First-principles data

Crystal; Space group; Case; Theory; Remark; Result
TiN; No. 225; B randomly substituted for N, 24% of N sites, equivalent to 12.0 per 100 total lattice sites, no thermal vibrations, isotropic average; r2SCAN + Kubo-Greenwood on PBEsol geometries; -; "ρ_res 26.9 uOhm cm; residual resistivity per unit defect concentration 2.2 μΩ cm per % of sites"
Mo; No. 229; Zr randomly substituted for Mo, 3.0 defects per 100 lattice sites, static lattice, directionally averaged; r2SCAN + Kubo-Greenwood on PBEsol geometries; -; "ρ_res 4.1 uOhm cm; residual resistivity per unit defect concentration 1.4 μΩ cm per % of sites"
amorphous phase of Ir36Ta54N10; -; prepared by melt quenching, static atoms; r2SCAN + Kubo-Greenwood on PBEsol geometries; "this method missed its lab check on glasses; not fully relaxed; a learned potential made the glass"; electrical resistivity in the T → 0 limit 193 uOhm cm
Mo3Si; No. 223; O atoms randomly occupying interstitial sites, 12.0 defects per 100 lattice sites, static lattice, directionally averaged; PBEsol + Kubo-Greenwood; "not checked against measurements; the interstitials may not be on their most stable site; another site could change it twofold or more"; "ρ_res 109 uOhm cm; residual resistivity per unit defect concentration 9.1 μΩ cm per % of sites"